First-principles data

SiClN(C(CH3)(NCH3))(CH3) adsorbed on Ni/Si-terminated NiSi(010) (axes b < a < c) / rev-vdW-DF2 (remark: some starts fell apart, so it may be short-lived) / shortest N-Si distance (adsorbate N, surface Si): 1.79 Å / shortest C-Si distance (adsorbate C, surface Si): 1.97 Å / shortest Si-Ni distance (adsorbate Si, surface Ni): 2.30 Å / shortest Si-Si bond length at the adsorbate/surface interface: 2.36 Å / longest C–N bond in the adsorbed species: 1.50 Å / C–C bond length in the adsorbate: 1.53 Å
NH on bare CoSi2(111) terminated by a Si-Co-Si trilayer, molecular adsorption, coverage 0.91 nm⁻² / r2SCAN+rVV10 (remark: a bond of the surface opens) / shortest adsorbate–surface N–Si distance: 1.95 Å / largest change in N-H bond length on adsorption: -0.017 Å
NH2/NbSi2(10-12) (Si-terminated) / rev-vdW-DF2 / shortest N-Si distance (adsorbate N, surface Si): 1.81 Å / shortest N-Nb distance (adsorbate N, surface Nb): 2.32 Å / internal N-H bond length of the adsorbate: 1.02 Å
N(CH3)2 adsorbed on the Si-terminated C54 TiSi2(111) surface / rev-vdW-DF2 / shortest N-Si distance (adsorbate N, surface Si): 1.81 Å / shortest N-Ti distance (adsorbate N, surface Ti): 2.38 Å / internal C-H bond length of the adsorbate: 1.10 Å / internal C-N bond length of the adsorbate: 1.48 Å